Crystal, Space group, System, Theory, Result
MgTe, Fm-3m, "(001) biaxial strain, ε = +1.5%", PET-OMat-S (machine-learned potential), strain energy 3.560 meV/atom; mean biaxial stress (tension positive) 1.368 GPa
ε-InSe, -, "(0001) plane strained biaxially by +2.4%, remaining dimensions unchanged", rev-vdW-DF2, strain energy 7.739 meV/atom; mean biaxial stress (tension positive) 1.687 GPa
FeSi-type RuSi, -, "(001) plane strained biaxially by +2.25%, remaining dimensions unchanged", r²SCAN, strain energy 18.15 meV/atom; mean biaxial stress (tension positive) 9.558 GPa
ordered Ga0.5Al0.5N, P4/mmm, +1.5% [100] uniaxial strain, PET-MAD-S 1.6+D3(BJ) (machine-learned potential), strain energy 2.851 meV/atom; uniaxial stress σ (positive in tension) 6.856 GPa